DFT results

HSE run on 4H-SiC, substitutional As on the Si site complexed with substitutional vanadium on the Si site finished: binding energy (positive if they attract) (Fermi level at the valence band's top) = -0.47 eV, binding energy (positive if they attract) (Fermi level at mid-gap) = 0.07 eV, binding energy (positive if they attract) (Fermi level at the conduction band's bottom) = 0.46 eV, binding energy (positive if they attract) (between neutral defects) = 1.64 eV
PBE0 run on HfZrO4 [Pc], Mg on Hf's site next to Mg on Hf's site, an ordered alloy (remark: Mg_Hf–Mg_Hf(-4) can rearrange into a lower defect; Mg_Hf–Mg_Hf(-4) may not be converged) finished: binding energy (positive if they attract) (Mg_Hf(-2) + Mg_Hf(-2) → Mg_Hf–Mg_Hf(-4)) = -0.57 eV
PBE0 run on monoclinic ZrO2, Ge-F pair (Ge_Zr–F_i) (remark: Ge_Zr–F_i can rearrange into a lower defect; the host may rearrange around F_i(0); F_i can rearrange into a lower defect) finished: binding energy (positive if they attract) (Ge_Zr(0) + F_i(0) → Ge_Zr–F_i(0)) = 0.58 eV
r²SCAN run on monoclinic HfO2 [P21/c], Mg on Hf's site next to Sn on Hf's site finished: binding energy (positive if they attract) (Mg_Hf(0) + Sn_Hf(0) → Mg_Hf–Sn_Hf(0)) = 0.26 eV, binding energy (positive if they attract) (Mg_Hf(-2) + Sn_Hf(0) → Mg_Hf–Sn_Hf(-2)) = 0.06 eV, binding energy (positive if they attract) (Mg_Hf(-2) + Sn_Hf(-2) → Mg_Hf–Sn_Hf(-4)) = -0.43 eV
r²SCAN run on monoclinic Ga2O3, Al-vacancy pair (Al_Ga–V_Ga) (remark: the host may rearrange around Al_Ga–v_Ga(-2); Al_Ga–v_Ga can rearrange into a lower defect; the host may rearrange around v_Ga(-2); v_Ga can rearrange into a lower defect) finished: binding energy (positive if they attract) (Al_Ga(0) + v_Ga(-2) → Al_Ga–v_Ga(-2)) = 0.05 eV
r²SCAN run on corundum (Al2O3), C-C pair (C_Al–C_O) (remark: the host may rearrange around C_Al–C_O(+4); a level of C_Al–C_O may be missing) finished: binding energy (positive if they attract) (C_Al(+1) + C_O(+3) → C_Al–C_O(+4)) = 3.03 eV
PBE0 run on bixbyite In2O3 [Ia-3], C-Ge pair (C_O–Ge_In) (remark: the host may rearrange around C_O–Ge_In(+7); C_O–Ge_In(+7) may not be converged; C_O(+6) may not be converged) finished: binding energy (positive if they attract) (C_O(+6) + Ge_In(+1) → C_O–Ge_In(+7)) = -1.33 eV
HSE run on alpha-quartz SiO2, C-C pair (C_Si–C_Si) (remark: C_Si–C_Si(0) may not be converged) finished: binding energy (positive if they attract) (Fermi level at mid-gap) = -0.57 eV, binding energy (positive if they attract) (between neutral defects) = -0.57 eV
HSE run on wurtzite GaN [P63mc], As on N's site next to interstitial F (remark: the host may rearrange around As_N–F_i(+1); As_N–F_i can rearrange into a lower defect; F_i can rearrange into a lower defect) finished: binding energy (positive if they attract) (As_N(0) + F_i(+1) → As_N–F_i(+1)) = 1.57 eV
r²SCAN run on diamond cubic Si [Fd-3m], Ge on Si's site next to interstitial O finished: binding energy (positive if they attract) (Ge_Si(0) + O_i(0) → Ge_Si–O_i(0)) = 0.00 eV
HSE run on cubic Y2O3 [Ia-3], N-Si pair (N_O–Si_Y) (remark: some electrons of Si_Y(-2) may be the host's own) finished: binding energy (positive if they attract) (Fermi level at the conduction band's bottom) = 0.33 eV